Computed values

## (10-11)-oriented Y5Ge3 surface (No. 193)
r²SCAN results
surface energy per unit area: 1.35 J/m2

## (010)-oriented Cu2CdSiTe2S2 surface (No. 42)
r2SCAN+rVV10 results
surface energy per unit area: 0.65 J/m2

## Cs2N2F (C2/m), (111) surface
r²SCAN results
surface energy per unit area: 0.13 J/m2

## MgCdTeS (P3m1), (11-20) surface
r2SCAN+rVV10 results
surface energy per unit area: 0.33 J/m2

## (121)-oriented LiVN2 surface (No. 33)
r²SCAN results
surface energy per unit area: 1.55 J/m2

## (121)-oriented Zn2SnGeP4 surface (No. 82)
r²SCAN results
surface energy per unit area: 0.89 J/m2

## Y12Ni6Cd (Im-3), (211) surface
r²SCAN results
surface energy per unit area: 1.17 J/m2

## TaNiB2 (Pnma), (001) surface, no spin
r²SCAN results
surface energy per unit area: 2.95 J/m2

## (10-1)-oriented Tl4As2O7 surface (No. 15)
r2SCAN+rVV10 results
surface energy per unit area: 0.38 J/m2

## lithium chromium diphosphate (LiCrP2O7) (No. 5), (20-1) facet
r2SCAN+U results
remark: may be polar
surface energy per unit area: 1.42 J/m2

## (001)-oriented Fe3Ga4 surface (No. 12)
r²SCAN results
surface energy per unit area: 1.51 J/m2

## (113)-oriented BaMnPF surface (No. 129)
r²SCAN results
surface energy per unit area: 0.87 J/m2